Calculated properties

With r2SCAN, we obtain for rhombohedral Y₃Ag₂Al₇ (space group R3̄m) a square root of the per-axis mean-square displacement (MSD) of Y at 0 K of 0.039 angstrom, a square root of the per-axis mean-square displacement (MSD) of Ag at 0 K of 0.041 angstrom and a square root of the per-axis mean-square displacement (MSD) of Al at 0 K of 0.052 angstrom.
With r2SCAN, we obtain for trigonal AlGeO₃ (space group P3̄1m) a square root of the per-axis mean-square displacement (MSD) of Al at 0 K of 0.042 angstrom, a square root of the per-axis mean-square displacement (MSD) of Ge at 0 K of 0.033 angstrom and a square root of the per-axis mean-square displacement (MSD) of O at 0 K of 0.050 angstrom.
Calculations on rhombohedral NaNdS₂ (space group R3̄m) with r2SCAN yield a square root of the per-axis mean-square displacement (MSD) of Na at 0 K of 0.074 angstrom, a square root of the per-axis mean-square displacement (MSD) of Nd at 0 K of 0.036 angstrom and a square root of the per-axis mean-square displacement (MSD) of S at 0 K of 0.053 angstrom.
Calculations on monoclinic LiSr₂Fe₂N₃ (space group C2/c) with r2SCAN yield a square root of the per-axis mean-square displacement (MSD) of Li at 0 K of 0.084 angstrom, a square root of the per-axis mean-square displacement (MSD) of Sr at 0 K of 0.040 angstrom, a square root of the per-axis mean-square displacement (MSD) of Fe at 0 K of 0.041 angstrom and a square root of the per-axis mean-square displacement (MSD) of N at 0 K of 0.059 angstrom.
Calculations on MnScIrO6 (space group P-31c) with r2SCAN+U yield a square root of the per-axis mean-square displacement (MSD) of Mn at 0 K of 0.036 angstrom, a square root of the per-axis mean-square displacement (MSD) of Sc at 0 K of 0.043 angstrom, a square root of the per-axis mean-square displacement (MSD) of Ir at 0 K of 0.025 angstrom and a square root of the per-axis mean-square displacement (MSD) of O at 0 K of 0.054 angstrom.
Calculations on monoclinic ZrTe₃ (space group P2₁/m) with r2SCAN+rVV10 yield a square root of the per-axis mean-square displacement (MSD) of Zr at 0 K of 0.038 angstrom and a square root of the per-axis mean-square displacement (MSD) of Te at 0 K of 0.039 angstrom.
Calculations on orthorhombic ScNiSi (space group Pnma) with r2SCAN yield a square root of the per-axis mean-square displacement (MSD) of Sc at 0 K of 0.044 angstrom, a square root of the per-axis mean-square displacement (MSD) of Ni at 0 K of 0.043 angstrom and a square root of the per-axis mean-square displacement (MSD) of Si at 0 K of 0.048 angstrom.
Calculations on ilmenite-type LiNbO3 (space group R-3) with r2SCAN yield a square root of the per-axis mean-square displacement (MSD) of Li at 0 K of 0.101 angstrom, a square root of the per-axis mean-square displacement (MSD) of Nb at 0 K of 0.035 angstrom and a square root of the per-axis mean-square displacement (MSD) of O at 0 K of 0.057 angstrom.
Calculations on ZnNi4O5 (space group Immm) with r2SCAN+U yield a square root of the per-axis mean-square displacement (MSD) of Zn at 0 K of 0.040 angstrom, a square root of the per-axis mean-square displacement (MSD) of Ni at 0 K of 0.037 angstrom and a square root of the per-axis mean-square displacement (MSD) of O at 0 K of 0.053 angstrom.
Calculations on CuMg2InSe4 (space group Cm) with r2SCAN+rVV10 yield a square root of the per-axis mean-square displacement (MSD) of Cu at 0 K of 0.058 angstrom, a square root of the per-axis mean-square displacement (MSD) of Mg at 0 K of 0.062 angstrom, a square root of the per-axis mean-square displacement (MSD) of In at 0 K of 0.044 angstrom and a square root of the per-axis mean-square displacement (MSD) of Se at 0 K of 0.046 angstrom.
With r2SCAN, we obtain for rhombohedral KZn₄Sb₃O₁₂ (space group R3) a square root of the per-axis mean-square displacement (MSD) of K at 0 K of 0.062 angstrom, a square root of the per-axis mean-square displacement (MSD) of Zn at 0 K of 0.041 angstrom, a square root of the per-axis mean-square displacement (MSD) of Sb at 0 K of 0.030 angstrom and a square root of the per-axis mean-square displacement (MSD) of O at 0 K of 0.055 angstrom.
Calculations on SrTa2O6 (space group C2/m) with r2SCAN yield a square root of the per-axis mean-square displacement (MSD) of Sr at 0 K of 0.042 angstrom, a square root of the per-axis mean-square displacement (MSD) of Ta at 0 K of 0.028 angstrom and a square root of the per-axis mean-square displacement (MSD) of O at 0 K of 0.057 angstrom.
Calculations on cubic Au₃TaTe₄ (space group P4̄3m) with r2SCAN+rVV10 yield a square root of the per-axis mean-square displacement (MSD) of Au at 0 K of 0.042 angstrom, a square root of the per-axis mean-square displacement (MSD) of Ta at 0 K of 0.032 angstrom and a square root of the per-axis mean-square displacement (MSD) of Te at 0 K of 0.040 angstrom.
Calculations on V₂AlC MAX phase with r2SCAN yield a square root of the per-axis mean-square displacement (MSD) of V at 0 K of 0.036 angstrom, a square root of the per-axis mean-square displacement (MSD) of Al at 0 K of 0.049 angstrom and a square root of the per-axis mean-square displacement (MSD) of C at 0 K of 0.049 angstrom.
Calculations on tetragonal Sr₂Fe₂OS₂F₂ (space group I4/mmm) with r2SCAN yield a square root of the per-axis mean-square displacement (MSD) of Sr at 0 K of 0.042 angstrom, a square root of the per-axis mean-square displacement (MSD) of Fe at 0 K of 0.049 angstrom, a square root of the per-axis mean-square displacement (MSD) of O at 0 K of 0.064 angstrom, a square root of the per-axis mean-square displacement (MSD) of S at 0 K of 0.053 angstrom and a square root of the per-axis mean-square displacement (MSD) of F at 0 K of 0.061 angstrom.
With r2SCAN, we obtain for SrAl2(PO4)2F2 (space group P212121) a square root of the per-axis mean-square displacement (MSD) of Sr at 0 K of 0.045 angstrom, a square root of the per-axis mean-square displacement (MSD) of Al at 0 K of 0.042 angstrom, a square root of the per-axis mean-square displacement (MSD) of P at 0 K of 0.037 angstrom, a square root of the per-axis mean-square displacement (MSD) of O at 0 K of 0.054 angstrom and a square root of the per-axis mean-square displacement (MSD) of F at 0 K of 0.056 angstrom.
Calculations on ScPtP (space group Pnma) with r2SCAN yield a square root of the per-axis mean-square displacement (MSD) of Sc at 0 K of 0.043 angstrom, a square root of the per-axis mean-square displacement (MSD) of Pt at 0 K of 0.034 angstrom and a square root of the per-axis mean-square displacement (MSD) of P at 0 K of 0.046 angstrom.
With r2SCAN, we obtain for hexagonal Nd₃FeGaS₇ (space group P6₃) a square root of the per-axis mean-square displacement (MSD) of Nd at 0 K of 0.038 angstrom, a square root of the per-axis mean-square displacement (MSD) of Fe at 0 K of 0.052 angstrom, a square root of the per-axis mean-square displacement (MSD) of Ga at 0 K of 0.043 angstrom and a square root of the per-axis mean-square displacement (MSD) of S at 0 K of 0.052 angstrom.
With r2SCAN+U, we obtain for triclinic Ca₂NiTe₄O₁₀Cl₂ (space group P1̄) a square root of the per-axis mean-square displacement (MSD) of Ca at 0 K of 0.050 angstrom, a square root of the per-axis mean-square displacement (MSD) of Ni at 0 K of 0.044 angstrom, a square root of the per-axis mean-square displacement (MSD) of Te at 0 K of 0.036 angstrom, a square root of the per-axis mean-square displacement (MSD) of Cl at 0 K of 0.067 angstrom and a square root of the per-axis mean-square displacement (MSD) of O at 0 K of 0.061 angstrom.
With r2SCAN, we obtain for cubic Ca₂Ta₂O₇ (space group Fd3̄m) a square root of the per-axis mean-square displacement (MSD) of Ca at 0 K of 0.054 angstrom, a square root of the per-axis mean-square displacement (MSD) of Ta at 0 K of 0.028 angstrom and a square root of the per-axis mean-square displacement (MSD) of O at 0 K of 0.056 angstrom.
With r2SCAN, we obtain for anticotunnite Li₂O a square root of the per-axis mean-square displacement (MSD) of Li at 0 K of 0.082 angstrom and a square root of the per-axis mean-square displacement (MSD) of O at 0 K of 0.058 angstrom.
With r2SCAN, we obtain for tetragonal Ti₆C₂N (space group P4₂/mnm) a square root of the per-axis mean-square displacement (MSD) of Ti at 0 K of 0.039 angstrom, a square root of the per-axis mean-square displacement (MSD) of C at 0 K of 0.052 angstrom and a square root of the per-axis mean-square displacement (MSD) of N at 0 K of 0.050 angstrom.
Calculations on Cs2Te5 (space group Cmcm) with r2SCAN+rVV10 yield a square root of the per-axis mean-square displacement (MSD) of Cs at 0 K of 0.051 angstrom and a square root of the per-axis mean-square displacement (MSD) of Te at 0 K of 0.047 angstrom.
Calculations on monoclinic PbCdOCl₂ (space group P2₁/c) with r2SCAN yield a square root of the per-axis mean-square displacement (MSD) of Pb at 0 K of 0.039 angstrom, a square root of the per-axis mean-square displacement (MSD) of Cd at 0 K of 0.044 angstrom, a square root of the per-axis mean-square displacement (MSD) of O at 0 K of 0.059 angstrom and a square root of the per-axis mean-square displacement (MSD) of Cl at 0 K of 0.065 angstrom.